Calculated properties

clean Ge(111)-(2×2) adatom reconstruction, reaction Si3H8(g) → SiH(SiH3)2* + H* (dissociative adsorption; SiH(SiH3)2 goes to the Ge rest atom and H to the Ge adatom) at an adatom and the nearest rest atom (bare Ge and bare Ge), cell cross-section 1.66 nm² parallel to the surface by r2SCAN+rVV10 -> interatomic distance of the newly created Si-Ge bond in the reaction product 2.40 angstrom, interatomic distance of the newly created H-Ge bond in the reaction product 1.60 angstrom